{"compound": "decomposition of surface-bound CH3C(CH)CC(CH2)CH3 to surface-bound CH3C(CH)CC(CH)CH3 and hydrogen adatom on Ru(10-11)", "method": "harmonic transition-state theory on rev-vdW-DF2", "remark": "this method missed its lab check on barriers", "log10 of the forward rate constant in s⁻¹ at 200 °C": 10.0, "log10 of the forward rate constant in s⁻¹ at 300 °C": 10.7, "log10 of the forward rate constant in s⁻¹ at 400 °C": 11.1, "log10 of the reverse rate constant in s⁻¹ at 300 °C, per site at unit coverages": 6.0}
{"compound": "the reaction W(CO)2* → W(CO)* + CO* on W(110)", "method": "harmonic transition-state theory on rev-vdW-DF2", "remark": "this method missed its lab check on barriers", "log10 of the forward rate constant in s⁻¹ at 200 °C": 0.8, "log10 of the forward rate constant in s⁻¹ at 300 °C": 3.0, "log10 of the forward rate constant in s⁻¹ at 400 °C": 4.5, "log10 of the reverse rate constant in s⁻¹ at 300 °C, per site at unit coverages": 10.1}
{"compound": "the reaction Si(CH3)2(OC(CH3)(CHC(CH3)(O)))* → acac* + Si(CH3)2* on Ir(111)", "system": "acac: acetylacetonate", "method": "harmonic transition-state theory on r2SCAN+rVV10//rev-vdW-DF2", "remark": "the same calculation in rev-vdW-DF2 missed its lab check on barriers", "log10 of the forward rate constant in s⁻¹ at 200 °C": 5.1, "log10 of the forward rate constant in s⁻¹ at 300 °C": 6.5, "log10 of the forward rate constant in s⁻¹ at 400 °C": 7.5, "log10 of the reverse rate constant in s⁻¹ at 300 °C, per site at unit coverages": 7.4}
{"compound": "elementary step CHNC* → CH* + CN* on CoSi(100) with mixed Co/Si termination", "method": "harmonic transition-state theory on r2SCAN+rVV10//rev-vdW-DF2", "remark": "the same calculation in rev-vdW-DF2 missed its lab check on barriers; the slab's lower magnetic state isn't used", "log10 of the forward rate constant in s⁻¹ at 200 °C": 3.3, "log10 of the forward rate constant in s⁻¹ at 300 °C": 5.1, "log10 of the forward rate constant in s⁻¹ at 400 °C": 6.4, "log10 of the reverse rate constant in s⁻¹ at 300 °C, per site at unit coverages": 1.7}